Computed values

r2SCAN meta-GGA run on orthorhombic CuFe2S3 finished: rms displacement at 298 K (Cu, a) = 0.115 Å, rms displacement at 298 K (Cu, b) = 0.125 Å, rms displacement at 298 K (Cu, c) = 0.121 Å, rms displacement at 298 K (Fe, a) = 0.104 Å, rms displacement at 298 K (Fe, b) = 0.100 Å, rms displacement at 298 K (Fe, c) = 0.098 Å
PBEsol with spin–orbit coupling run on LaMg2AuSn (No. 107) finished: phonon-limited resistivity at 300 K = 34.0 μΩ cm
r2SCAN meta-GGA run on CuNb2O6 (C2) finished: highest phonon frequency = 877 cm-1, highest longitudinal phonon frequency at gamma = 877 cm-1, mean phonon frequency = 360 cm-1, Debye temperature of the mean phonon frequency = 690 K, widest phonon gap = 32 cm-1, zero point energy = 66.9 meV/atom
r2SCAN meta-GGA run on LiMg2ReN4 (No. 31) finished: rms displacement along one axis at 0 K (Li) = 0.086 Å, rms displacement along one axis at 0 K (Mg) = 0.052 Å, rms displacement along one axis at 0 K (Re) = 0.027 Å, rms displacement along one axis at 0 K (N) = 0.055 Å
r²SCAN+rVV10 run on h-BN, T/K = 300 finished: cubic forces at classical thermal displacements percent of harmonic = 9, four phonon percent of heat carrying phonons scattering = 7, tunnelling percent of conductivity = 0.00
r²SCAN+rVV10 run on Li2ZnI4 (Pnma) finished: mean phonon frequency (Li) = 191 cm-1, mean phonon frequency (Zn) = 137 cm-1, mean phonon frequency (I) = 75 cm-1
HSE06 with spin–orbit coupling run on SrYCuSe2S (No. 63) finished: undoped conductivity over relaxation time (a, 900 K) = 5.2e-05 ×10¹⁸ per Ω m s, undoped conductivity over relaxation time (b, 900 K) = 3e-05 ×10¹⁸ per Ω m s, undoped conductivity over relaxation time (c, 900 K) = 2.1e-05 ×10¹⁸ per Ω m s
r²SCAN and r²SCAN+rVV10 run on ordered Mg0.5Zn0.5Te (No. 122) (remark: signs depend on the cell's orientation) finished: electrons' part of the Pockels coefficient (r41) = -2.64 pm/V, electrons' part of the Pockels coefficient (r63) = -2.67 pm/V
r2SCAN meta-GGA run on Cu7Ag (No. 123) finished: rms displacement along one axis at 298 K (Cu) = 0.085 Å, rms displacement along one axis at 298 K (Ag) = 0.079 Å
HSE06 with spin–orbit coupling run on ordered HgSe0.5S0.5 (No. 122), free carriers (electrons) finished: Seebeck coefficient at 600 K (doping 1e+18 per cm³) = -79 μV/K, Seebeck coefficient at 600 K (doping 1e+19 per cm³) = -70 μV/K
r2SCAN meta-GGA run on Ta2Ni3S8 (No. 55) finished: energy above hull = 0.0 meV/atom, cohesive energy = 4.99 eV/atom, density = 5.37 g/cm³, formation energy with spin-orbit coupling = -0.869 eV/atom
r²SCAN with spin–orbit coupling run on La2GeMoO8 (No. 82), p-type carriers (remark: The holes are so heavy that they may hop rather than move in bands, which the calculation assumes) finished: highest power factor over relaxation time (300 K) = 16 ×10¹⁰ W/(m K² s), highest power factor over relaxation time (600 K) = 17 ×10¹⁰ W/(m K² s), highest power factor over relaxation time (900 K) = 16 ×10¹⁰ W/(m K² s)
r²SCAN with spin–orbit coupling run on BaZnTiSe4 (No. 125), free carriers (electrons) finished: Seebeck coefficient at 300 K (doping 1e+18 per cm³) = -563 μV/K, Seebeck coefficient at 300 K (doping 1e+19 per cm³) = -368 μV/K, Seebeck coefficient at 300 K (doping 1e+20 per cm³) = -198 μV/K, Seebeck coefficient at 300 K (doping 1e+21 per cm³) = -103 μV/K
r²SCAN+rVV10 run on LiBa2AlS4 (No. 11) finished: rms displacement at 298 K (Li, a) = 0.121 Å, rms displacement at 298 K (Li, b) = 0.130 Å, rms displacement at 298 K (Li, c) = 0.143 Å, rms displacement at 298 K (Ba, a) = 0.100 Å, rms displacement at 298 K (Ba, b) = 0.134 Å, rms displacement at 298 K (Ba, c) = 0.089 Å
r²SCAN with spin–orbit coupling run on beta-K2Hg3Ge2S8 finished: undoped conductivity over relaxation time (900 K) = 7.7e-05 ×10¹⁸ per Ω m s
r2SCAN meta-GGA run on Ti3P-type Ta3Si finished: mean phonon frequency (Ta) = 136 cm-1, mean phonon frequency (Si) = 379 cm-1
r2SCAN meta-GGA run on Li4Y3BiSe8 (No. 166) finished: mean phonon frequency (Li) = 173 cm-1, mean phonon frequency (Y) = 139 cm-1, mean phonon frequency (Bi) = 78 cm-1, mean phonon frequency (Se) = 128 cm-1
r²SCAN+U+rVV10 and PBEsol+U run on W6PCl17 (C2) (remark: signs depend on the cell's orientation) finished: piezoelectric stress coefficient (e34) = 0.05 C/m², piezoelectric stress coefficient (e36) = 0.04 C/m²
r²SCAN with spin–orbit coupling run on anticotunnite Cs2S, p-type carriers finished: Seebeck coefficient at 900 K (doping 1e+18 per cm³) = 813 μV/K, Seebeck coefficient at 900 K (doping 1e+19 per cm³) = 615 μV/K, Seebeck coefficient at 900 K (doping 1e+20 per cm³) = 417 μV/K, Seebeck coefficient at 900 K (doping 1e+21 per cm³) = 221 μV/K
r2SCAN meta-GGA run on CuCoPtS4 (No. 74) finished: cohesive energy with spin-orbit coupling = 4.14 eV/atom
r²SCAN+U run on KZnCrF6 (No. 163) (remark: without LO-TO splitting) finished: highest zone-center phonon frequency = 587 cm-1
r²SCAN+rVV10 and r²SCAN run on CsTlBr4 (No. 19) finished: strongest infrared line = 185 cm-1, strongest infrared line's intensity = 46.2 km/mol, total infrared intensity = 334 km/mol, highest polar longitudinal frequency = 210 cm-1
r2SCAN meta-GGA run on SiO2 (C222) finished: largest Pockels coefficient = 0.05 pm/V, largest n3r = 0.13 pm/V, largest n3r over the permittivity along the field = 0.04 pm/V
r2SCAN meta-GGA run on rhombohedral perovskite BiAlO3 finished: rms displacement along one axis at 298 K (Bi) = 0.080 Å, rms displacement along one axis at 298 K (Al) = 0.066 Å, rms displacement along one axis at 298 K (O) = 0.079 Å
HSE06 with spin–orbit coupling run on AgRhSe2 (R-3m) finished: undoped conductivity over relaxation time (600 K) = 0.010 ×10¹⁸ per Ω m s, undoped conductivity over relaxation time (900 K) = 0.18 ×10¹⁸ per Ω m s
r²SCAN with spin–orbit coupling run on Dy(OH)2Cl (No. 11), p-type carriers finished: Seebeck coefficient at 300 K (doping 1e+18 per cm³) = 579 μV/K, Seebeck coefficient at 300 K (doping 1e+19 per cm³) = 383 μV/K, Seebeck coefficient at 300 K (doping 1e+20 per cm³) = 200 μV/K, Seebeck coefficient at 300 K (doping 1e+21 per cm³) = 81 μV/K
r2SCAN meta-GGA run on In4Sn3O12 (P1) finished: largest Pockels coefficient = 0.77 pm/V, largest n3r = 7.09 pm/V, largest n3r over the permittivity along the field = 0.41 pm/V
r2SCAN meta-GGA run on ZnTi4N3 (No. 194) finished: superconducting temperature at other mu star (0.10) = 6.6 K, superconducting temperature at other mu star (0.16) = 3.4 K
r²SCAN with spin–orbit coupling run on Cu2HgGeTe2S2 (No. 42), p-type carriers (remark: The undoped crystal's own electrons and holes change the coefficient by 10 μV/K or more up to 10²⁰ per cm³ at 300 K, up to 10²⁰ at 600 K and up to 10²¹ at 900 K, and the second set's often at heavier doping and lower temperature too. Those values, of which some even have their sign reversed, hang on the overlap, and on giving electrons and holes the same relaxation time. r2SCAN can close a real gap. HSE06 gives these bands a gap of 0.40 eV) finished: Seebeck coefficient at 300 K (doping 1e+18 per cm³) = -13 μV/K, Seebeck coefficient at 300 K (doping 1e+19 per cm³) = 9 μV/K, Seebeck coefficient at 300 K (doping 1e+20 per cm³) = 106 μV/K, Seebeck coefficient at 300 K (doping 1e+21 per cm³) = 77 μV/K
r²SCAN+U run on Sr3CrSn2O9 (No. 12) finished: calculated least direct gap = 0.86 eV, calculated band gap with spin-orbit coupling = 0.83 eV
r²SCAN+rVV10 run on Gd2GeI2 (No. 164), T/K = 300 finished: lattice thermal conductivity = 5.2 W/(m K), isotopically pure lattice thermal conductivity = 5.3 W/(m K), lattice thermal conductivity in 100 nm grains = 3.4 W/(m K), lattice thermal diffusivity = 4.3 mm²/s, isochoric heat capacity = 1.21 MJ/(m³ K), heat capacity weighted anharmonic linewidth percent of frequency = 0.70
r²SCAN+rVV10 run on Ba2Ca2BiAsO (I4mm) finished: mean phonon frequency (Ba) = 83 cm-1, mean phonon frequency (Ca) = 183 cm-1, mean phonon frequency (Bi) = 76 cm-1, mean phonon frequency (As) = 116 cm-1, mean phonon frequency (O) = 288 cm-1